a-InGaZnO4 (cooling rate 3 K/ps), Ga atom (neighbours O at 1.84, 1.84, 1.86 and 1.87 Å; nearest metal Zn at 3.17 Å), defect-free, quenched sample 3 / r²SCAN (remark: not checked against measurements; a learned potential made the glass) / Ga 1s binding energy shift without final-state effects, relative to the Ga average in the defect-free film: -0.26 eV